CrFe₄Pd (space group #216) | r2SCAN meta-GGA | Drude plasma energy ħΩ_p: 4.06 eV | r.m.s. Fermi speed: 4.00 ×10⁵ m/s | electrical resistivity times electron MFP: 14.4 ×10⁻¹⁶ Ω m² | spin polarisation of the current: 26 %
Ti₂FeGe₂ (space group #127) | r2SCAN meta-GGA | d ln M/d ln V: 1.13 | bulk modulus (K): 140 GPa
RhPt₂Bi₄ (space group #12) | r2SCAN meta-GGA (remark: metallic, and in good metals electrons carry most of the heat) | K/G: 2.56 | longitudinal sound velocity: 3.21 km/s | vt: 1.63 km/s | mean acoustic wave velocity: 1.83 km/s | Debye characteristic temperature: 188 K | minimal lattice thermal conductivity (k_min): 0.43 W/m-K
EuAsO₃ (space group #11) | HSE06 hybrid DFT | computed electronic band gap: 0.17 eV
Rb4PbO4 (space group P-1) | r2SCAN meta-GGA | mean atomic volume: 23.4 Å^3/atom
C₄H₆Ag₂F₆O₇S₂ (space group #2) | r2SCAN+rVV10 | elastic stiffness constant C44: 4.3 GPa | elastic stiffness constant C55: 8.3 GPa | elastic stiffness constant C66: 9.6 GPa | elastic stiffness constant C14: -0.3 GPa | elastic stiffness constant C15: -1.5 GPa | elastic stiffness constant C16: -0.6 GPa
Mn3Pd5 (space group Cmmm) | r2SCAN meta-GGA | Drude plasma energy ħΩ_p: 4.57 eV | r.m.s. Fermi speed: 6.51 ×10⁵ m/s | electrical resistivity times electron MFP: 16.1 ×10⁻¹⁶ Ω m² | lowest free-carrier plasma energy: 4.35 eV | maximum plasma frequency: 4.70 eV | resistivity scaling figure of merit ρλ for the best axis: 15.4 ×10⁻¹⁶ Ω m²
Ca2Ni3Rh (space group R-3m) | r2SCAN meta-GGA | principal EFG component Vzz at the Ca site: 0.59 ×10²¹ V/m² | asymmetry parameter of the electric field gradient at Ca: 0.00 | absolute value of eQV_zz/h at the calcium nucleus: 0.584 MHz | highest ν_NQR(Ca): 0.125 MHz | principal EFG component Vzz at the Ni site: -1.30 ×10²¹ V/m² | asymmetry parameter of the electric field gradient at Ni: 0.09
ordered TaSe₀.₅S₁.₅ (space group #187) | r2SCAN+rVV10 | d ln M/d ln V: 0.47 | bulk modulus (K): 39.9 GPa
MgInTiS₄ (space group #74) | r2SCAN meta-GGA | modulus of rigidity (G): 26.0 GPa | tensile modulus: 70.1 GPa | Poisson ratio: 0.35 | calculated density: 3.51 g cm⁻³ | bulk modulus (K): 76.2 GPa | Ranganathan–Ostoja-Starzewski anisotropy index: 1.5
Mg₃Co₂Si (space group #227) | r2SCAN meta-GGA | Co 3d orbital occupancy per atom: 8.1 | Co 3d-band center vs. EF (occupied states): -1.89 eV | Si 3p orbital occupancy per atom: 3.6 | Si 3p-band center vs. EF (occupied states): -4.08 eV
RbCuO (space group #139) | r2SCAN meta-GGA | absolute value of eQV_zz/h at the copper nucleus: 49.1 MHz | highest ν_NQR(Cu): 24.6 MHz | principal EFG component Vzz at the O site: -5.83 ×10²¹ V/m² | asymmetry parameter of the electric field gradient at O: 0.14 | absolute value of eQV_zz/h at the oxygen nucleus: 3.61 MHz | highest ν_NQR(O): 1.08 MHz
Na2CuAuF8 (space group P-1) | r2SCAN meta-GGA | density-of-states mass of conduction electrons: 14 m_e | effective conduction band density of states (300 K): 1.4e+21 cm⁻³ | E_CB2 − E_CB1: 1.38 eV | effective hole mass: 3.4 m_e | DOS effective mass m*_DOS (holes): 12 m_e | valence-band effective DOS at 300 K: 9.9e+20 cm⁻³
ZrTi₅C₃ (space group #12) | r2SCAN meta-GGA | CIE L*: 72 | CIELAB a*: -2 | color parameter b*: 0.00 | CIELAB chroma: 2
Zr₄AuC₂Sb (space group #187) | r2SCAN meta-GGA | Drude plasma energy ħΩ_p: 3.61 eV | r.m.s. Fermi speed: 3.66 ×10⁵ m/s | electrical resistivity times electron MFP: 15.3 ×10⁻¹⁶ Ω m² | lowest free-carrier plasma energy: 2.69 eV | maximum plasma frequency: 3.99 eV | resistivity scaling figure of merit ρλ for the best axis: 13.3 ×10⁻¹⁶ Ω m²
CaZn3Si2 (space group C2/m) | HSE06 hybrid DFT | computed electronic band gap: 0.00 eV